Computed values

| formula | space group | functional | result |
|---|---|---|---|
| Rb2ZrF6 | Fm-3m | r²SCAN | density 3.65 g/cm³; cohesive energy 5.01 eV/atom |
| Nd2O2(CN2) | P63/mmc | r²SCAN | density 5.45 g/cm³; energy above competing phases -68 meV/atom |
| ThGe(PO₄)₂ | P1̄, No. 2 | r²SCAN | density 5.35 g/cm³; energy above competing phases 24 meV/atom; cohesive energy 5.97 eV/atom |
| ThCr2Si2-type PrCo₂Si₂ | - | r²SCAN | density 6.66 g/cm³; energy above competing phases -83 meV/atom; states at Fermi level 0.50 per eV per atom |